Computed values

Q: What does Stillinger-Weber (force field) give for Hg<sub>3</sub>S<sub>2</sub>Se in Cc?
A: The G<sub>H</sub> is 22.23 GPa, the modulus of elasticity (Hill average) is 59.61 GPa, the ν<sub>VRH</sub> is 0.341, the polycrystalline longitudinal sound velocity is 3.411 km s⁻¹, the transverse wave speed c<sub>T</sub> in a polycrystalline solid is 1.677 km s⁻¹ and the Debye temperature Θ<sub>D</sub> from the average sound velocity is 189.1 K.

Q: What does SevenNet-l3i5 (machine-learned potential) give for Lu<sub>6</sub>Al<sub>2</sub>CO in P4/mmm (1 + 1 superlattice)?
A: The G<sub>H</sub> is 45.29 GPa, the modulus of elasticity (Hill average) is 117.8 GPa, the ν<sub>VRH</sub> is 0.300, the polycrystalline longitudinal sound velocity is 4.168 km s⁻¹, the transverse wave speed c<sub>T</sub> in a polycrystalline solid is 2.226 km s⁻¹ and the Debye temperature Θ<sub>D</sub> from the average sound velocity is 270.2 K.

Task: estimate the PET-OMat-S (machine-learned potential) result for Ir2SnGe in P-6m2 (1 + 1 superlattice).
Answer: G<sub>H</sub> 55.12 GPa, modulus of elasticity (Hill average) 148.6 GPa, highest Γ-point phonon frequency of the simulation cell 183.5 cm⁻¹, ν<sub>VRH</sub> 0.348, polycrystalline longitudinal sound velocity 4.257 km s⁻¹ and transverse wave speed c<sub>T</sub> in a polycrystalline solid 2.056 km s⁻¹

Q: What does EAM (force field) give for Zr<sub>4</sub>Co<sub>4</sub>NiPd in Pmmm (1 + 1 superlattice)?
A: The G<sub>H</sub> is 31.39 GPa, the modulus of elasticity (Hill average) is 88.11 GPa, the ν<sub>VRH</sub> is 0.404, the polycrystalline longitudinal sound velocity is 4.924 km s⁻¹, the transverse wave speed c<sub>T</sub> in a polycrystalline solid is 1.979 km s⁻¹ and the Debye temperature Θ<sub>D</sub> from the average sound velocity is 265.6 K.

Task: estimate the PET-OMat-S (machine-learned potential) result for Mn3Co in Pmmn.
Answer: G<sub>H</sub> 122.3 GPa, modulus of elasticity (Hill average) 293.2 GPa, ν<sub>VRH</sub> 0.199, polycrystalline longitudinal sound velocity 6.072 km s⁻¹, transverse wave speed c<sub>T</sub> in a polycrystalline solid 3.724 km s⁻¹ and Debye temperature Θ<sub>D</sub> from the average sound velocity 558.3 K

Task: estimate the SevenNet-0 (machine-learned potential) result for La<sub>2</sub>C<sub>2</sub>N<sub>4</sub>BrCl in Pm (1 + 1 superlattice).
Answer: G<sub>H</sub> 26.40 GPa, modulus of elasticity (Hill average) 70.46 GPa, highest Γ-point phonon frequency of the simulation cell 2033 cm⁻¹, ν<sub>VRH</sub> 0.335, polycrystalline longitudinal sound velocity 4.761 km s⁻¹ and transverse wave speed c<sub>T</sub> in a polycrystalline solid 2.373 km s⁻¹

Task: estimate the SevenNet-0 (machine-learned potential) result for Sc<sub>4</sub>CoZnAl<sub>2</sub> in R-3m.
Answer: G<sub>H</sub> 20.04 GPa, modulus of elasticity (Hill average) 55.10 GPa, elastic tensor component C<sub>11</sub> 102.4 GPa, elastic tensor component C<sub>12</sub> 58.89 GPa, elastic tensor component C<sub>13</sub> 55.42 GPa and elastic tensor component C<sub>33</sub> 116.6 GPa

Q: What does MACE-MPA-0 (machine-learned potential) give for Co<sub>2</sub>HfSiGe in P4/mmm (2 + 2 superlattice)?
A: The G<sub>H</sub> is 84.11 GPa, the modulus of elasticity (Hill average) is 218.6 GPa, the ν<sub>VRH</sub> is 0.299, the polycrystalline longitudinal sound velocity is 5.594 km s⁻¹, the transverse wave speed c<sub>T</sub> in a polycrystalline solid is 2.995 km s⁻¹ and the Debye temperature Θ<sub>D</sub> from the average sound velocity is 412.6 K.